compound & space group & system & functional & remark & result \\
\hline
Ti3TaC2 & R-3m & neutral C vacancy (next to 2 Ta and 4 Ti), 24-atom cell & r²SCAN & - & density of states within about 0.4 eV of the Fermi level 0.683 states/eV per atom \\
orthorhombic RhIrGe₄ & No. 70 & aluminum-for-germanium substitution (Al_{Ge}), 1 in every 16 substituted & HSE06 & - & density of states within about 0.4 eV of the Fermi level 0.337 states/eV per atom \\
hexagonal BiCuMg₁₄ & No. 187 & - & r2SCAN+D3(BJ) & - & density of states within about 0.4 eV of the Fermi level 0.349 states/eV per atom \\
monoclinic Pt₂La₃Si₄ & No. 12 & neutral lanthanum monovacancy (V_{La}) (site 2 of 2), 27 atoms per supercell & r2SCAN+SOC & - & density of states within about 0.4 eV of the Fermi level 0.546 states/eV per atom \\
tetragonal Cr₃Mo₂Ta₃N₄ & No. 99 & neutral tantalum monovacancy (V_{Ta}) (site 3 of 3), 48 atoms per supercell & PBEsol & - & density of states within about 0.4 eV of the Fermi level 0.468 states/eV per atom; spin polarisation near the Fermi level 5.70 %; net spin moment of the cell 7.332 μB; largest spin moment on one atom 1.752 μB \\
monoclinic Pb₂Ga₂Au₅ & No. 12 & - & vdW-DF-cx & - & density of states within about 0.4 eV of the Fermi level 0.346 states/eV per atom \\
monoclinic Sc₅AsSe₅ & No. 12 & - & PBEsol & - & density of states within about 0.4 eV of the Fermi level 0.327 states/eV per atom; shear modulus (Hill average) 50.22 GPa; Young's modulus (Hill average) 123.3 GPa; Poisson's ratio (Hill average) 0.227; longitudinal speed of sound in a polycrystal 5.348 km/s; transverse speed of sound in a polycrystal 3.177 km/s \\
triclinic Al₁₁FeLa & No. 2 & - & HISS & - & density of states within about 0.4 eV of the Fermi level 0.347 states/eV per atom \\
hexagonal Hf₃CaN₄ & No. 194 & neutral interstitial nitrogen (Nᵢ), 48 atoms per supercell & r²SCAN & - & density of states within about 0.4 eV of the Fermi level 0.205 states/eV per atom \\
tetragonal Au₃Mg₅ & No. 140 & zinc-for-gold substitution (Zn_{Au}) (next to 10 Mg), 8.33% Zn-doped & PBEsol+D3(BJ) & - & density of states within about 0.4 eV of the Fermi level 0.266 states/eV per atom \\
CrB-type scandium monosilicide & No. 63 & tantalum-for-scandium substitution (Ta_{Sc}), 1 in every 14 substituted & PBEsol & - & density of states within about 0.4 eV of the Fermi level 0.512 states/eV per atom \\
orthorhombic SnCuNiPd & No. 47 & silver-for-palladium substitution (Ag_{Pd}), 25% Ag-doped & r2SCAN+rVV10 & - & density of states within about 0.4 eV of the Fermi level 0.432 states/eV per atom \\
Zr4SnC2Sb & P-6m2 & - & vdW-DF2 & - & density of states within about 0.4 eV of the Fermi level 0.447 states/eV per atom \\
monoclinic AlMnB & No. 12 & neutral hydrogen interstitial (Hᵢ), 36 atoms per supercell & PBEsol & - & density of states within about 0.4 eV of the Fermi level 0.322 states/eV per atom \\
G-phase Al₁₂Mn & - & tantalum-for-manganese substitution (Ta_{Mn}), 1 in every 4 substituted & r2SCAN-L & - & density of states within about 0.4 eV of the Fermi level 0.338 states/eV per atom \\
tetragonal Nb₄O₅ & No. 137 & arsenic-for-oxygen substitution (As_{O}) (site 2 of 2), 1 in every 20 substituted & BEEF-vdW & - & density of states within about 0.4 eV of the Fermi level 0.331 states/eV per atom \\
Ta2V3Rh & P63/mmc & Hf substituting for Ta, 1 in 12 & LDA & - & density of states within about 0.4 eV of the Fermi level 0.985 states/eV per atom \\
Ca2Pt4AuSn3 & C222 & Cd substituting for Sn (5-fold site), 1 in 9 & PBEsol & - & density of states within about 0.4 eV of the Fermi level 0.400 states/eV per atom \\
Nb14ZnSn & P4/mmm & neutral Nb vacancy (site 3 of 5), 32-atom cell & PBEsol & - & density of states within about 0.4 eV of the Fermi level 0.953 states/eV per atom \\
hexagonal Sn₂Pt₄LaCa & No. 187 & - & optB86b-vdW & - & density of states within about 0.4 eV of the Fermi level 0.504 states/eV per atom \\
tetragonal RhTi₂ & No. 139 & - & BLYP & - & density of states within about 0.4 eV of the Fermi level 0.672 states/eV per atom \\
cubic Ag₂Pd₆B & No. 225 & neutral boron monovacancy (V_{B}), 36 atoms per supercell & vdW-DF3-opt2 & doubtful & density of states within about 0.4 eV of the Fermi level 0.730 states/eV per atom \\
tetragonal InMgCa & No. 139 & silver-for-magnesium substitution (Ag_{Mg}), 1 in every 10 substituted & PBEsol & - & density of states within about 0.4 eV of the Fermi level 0.620 states/eV per atom \\
NbIr & P4/mmm & Ga substituting for Nb, 1 in 16 & OFR2 & - & density of states within about 0.4 eV of the Fermi level 0.806 states/eV per atom \\